Simulation summary

| crystal | space group | system | theory | remark | result | experiment |
|---|---|---|---|---|---|---|
| Al3P2Sb | Cm | on the lattice of Ga3P2Sb | r²SCAN | without LO-TO splitting | highest zone-center phonon frequency 441 cm-1 | - |
| MgSiO3 | Ibam | +1.12% shear strain between [001] and [010] | GW (G0W0 from r2SCAN) | - | calculated smallest direct gap 7.824 eV | unstrained MgSiO3 (enstatite, Pbca): band gap = 8.8 eV (300 K, normal-incidence specular reflectance) |
| BaRh2Sn | R-3m | +1.5% uniaxial strain along [0001] | r²SCAN | without LO-TO splitting | highest zone-center phonon frequency 212 cm-1 | - |
| CaLuS2 | P4/mmm | - | TM | - | volume 20.4 Å³/atom | - |